Q: What does r2SCAN-D4//rev-vdW-DF2 give for gaseous TiC17H35NO5 in the saturated vapor over solid Ti2(C8H14NO2)2(OiPr)6 (C8H14NO2 has SMILES COCCN=C(C)C=C(C)[O-]) (molecular crystal, space group P-1, 1 formula unit per primitive cell, hypothetical packing copied from the Zr analogue) (remark: the same calculation in rev-vdW-DF2 missed its lab check on differences between like compounds; melting and decomposition are ignored; this method overstates metal-organics' vapor pressures, on average over tenfold; a very soft mode may overstate the entropy and pressure)?
A: The mole fraction at the temperature giving a vapor pressure of 1 Torr is 1.

Task: estimate the r2SCAN-D4//rev-vdW-DF2 result for gaseous WC4F6O4 in the saturated vapor over solid W2(O2CCF3)4 (molecules joined by long bonds, space group P-1, 1 formula unit per primitive cell, hypothetical packing copied from the Mo analogue) (remark: the same calculation in rev-vdW-DF2 missed its lab check on differences between like compounds; melting and decomposition are ignored; this method overstates metal-organics' vapor pressures, on average over tenfold; a very soft mode may overstate the entropy and pressure).
Answer: mole fraction at the temperature giving a vapor pressure of 1 Torr 1.8e-33

Task: estimate the PBE0-D4//rev-vdW-DF2 result for gaseous TiC20H40O5 in the saturated vapor over solid Ti2(thd)2(OiPr)6 (molecular crystal, space group P-1, 1 formula unit per primitive cell, hypothetical packing copied from the Hf analogue, an ordered model of a disordered crystal) (remark: the same calculation in rev-vdW-DF2 missed its lab check on differences between like compounds; melting and decomposition are ignored; this method overstates metal-organics' vapor pressures, on average over tenfold; a very soft mode may overstate the entropy and pressure).
Answer: mole fraction at the temperature giving a vapor pressure of 1 Torr 1

Task: estimate the r2SCAN+rVV10//rev-vdW-DF2 result for gaseous InC12H33OSi3 in the saturated vapor over solid In2(C4H11OSi)2(CH2SiMe3)4 (C4H11OSi has SMILES C[Si](C)(C)C[O-], CH2SiMe3 has SMILES C[Si](C)(C)[CH2-]) (P-1 molecular solid, 2 f.u. in each primitive cell, hypothetical packing borrowed from the analogous gallium compound) (remark: the same calculation in rev-vdW-DF2 missed its lab check on differences between like compounds; melting and decomposition are ignored; a very soft mode may overstate the entropy and pressure).
Answer: mole fraction at the temperature giving a vapor pressure of 1 Torr 3.5e-06

Task: estimate the r2SCAN+rVV10//rev-vdW-DF2 result for gaseous Ga2(C5H10N)2(Me)4 in the saturated vapor over solid Ga2(C5H10N)2(Me)4 (C5H10N has SMILES [NH-]C1CCCC1) (molecular crystal, space group P21, hypothetical packing copied from the Al analogue) (remark: the same calculation in rev-vdW-DF2 missed its lab check on differences between like compounds; melting and decomposition are ignored).
Answer: mole fraction at the temperature giving a vapor pressure of 1 Torr 1